Task: estimate the DFT-PBEsol result for the chromium palladium arsenide CrPd3As2 [Ibam, no. 72] (remark: without LO-TO splitting).
Answer: highest-frequency Γ mode without LO–TO splitting 340 cm⁻¹

Q: What does rVV10 give for C18H14O2S2 [P-1, no. 2] (under 1 GPa pressure) (remark: without LO-TO splitting)?
A: The highest-frequency Γ mode without LO–TO splitting is 3133 cm⁻¹.

Q: What does DFT-PBEsol give for Pt2NbGe2 [I4/mmm] (remark: without LO-TO splitting)?
A: The highest-frequency Γ mode without LO–TO splitting is 340 cm⁻¹.

Q: What does PET-OMat-S (machine-learned potential) give for WRu5Al4 [P4/mmm] (remark: without LO-TO splitting)?
A: The highest-frequency Γ mode without LO–TO splitting is 327 cm⁻¹.

Task: estimate the SevenNet-0 (machine-learned potential) result for the strontium zinc oxide SrZn2O3 [Immm, no. 71] (remark: without LO-TO splitting).
Answer: highest-frequency Γ mode without LO–TO splitting 542 cm⁻¹

Task: estimate the vdW-DF-C09 result for the hafnium zirconium boride HfZrB2 [P4/mmm, no. 123] (remark: without LO-TO splitting).
Answer: highest-frequency Γ mode without LO–TO splitting 555 cm⁻¹

Q: What does N12 give for LaSb2O4Cl [P4/mmm, no. 123] (remark: without LO-TO splitting)?
A: The highest-frequency Γ mode without LO–TO splitting is 524 cm⁻¹.

Task: estimate the DFT-PBEsol result for Ag2TiN2 [P-3m1] (remark: without LO-TO splitting).
Answer: highest-frequency Γ mode without LO–TO splitting 595 cm⁻¹

Task: estimate the SevenNet-l3i5 (machine-learned potential) result for the cadmium zinc telluride Cd3Zn2Te5 [R3m, no. 160] (remark: without LO-TO splitting).
Answer: highest-frequency Γ mode without LO–TO splitting 169 cm⁻¹

Q: What does PET-OMat-S (machine-learned potential) give for the cesium thorium iodide Cs2ThI6 [Fm-3m, no. 225] (remark: without LO-TO splitting)?
A: The highest-frequency Γ mode without LO–TO splitting is 143 cm⁻¹.

Q: What does PET-OMAD-S (machine-learned potential) give for Ag3CuC4N4S4 [P1, no. 1] (remark: without LO-TO splitting)?
A: The highest-frequency Γ mode without LO–TO splitting is 2148 cm⁻¹.

Task: estimate the PET-MAD-S 1.6 (machine-learned potential) result for the cesium potassium lead chloride Cs2KPb2Cl8 [P-1, no. 2] (remark: without LO-TO splitting).
Answer: highest-frequency Γ mode without LO–TO splitting 231 cm⁻¹

Task: estimate the PET-OMat-S (machine-learned potential) result for the Mg-Ti-Pt-Zn compound MgTi2Pt4Zn [R-3m, no. 166] (remark: without LO-TO splitting).
Answer: highest-frequency Γ mode without LO–TO splitting 306 cm⁻¹

Task: estimate the PET-OMat-S (machine-learned potential) result for the Co-Pt-Cu-Al compound CoPtCuAl3 [Pmm2, no. 25] (remark: without LO-TO splitting).
Answer: highest-frequency Γ mode without LO–TO splitting 368 cm⁻¹

Task: estimate the EAM (force field) result for the Co-Ni-Pd compound Co2NiPd3 [P3m1, no. 156] (remark: without LO-TO splitting).
Answer: highest-frequency Γ mode without LO–TO splitting 277 cm⁻¹

Task: estimate the PET-OMat-S+D3(BJ) (machine-learned potential) result for C12H12O4 [C2/m] (at 3 GPa) (remark: without LO-TO splitting).
Answer: highest-frequency Γ mode without LO–TO splitting 3164 cm⁻¹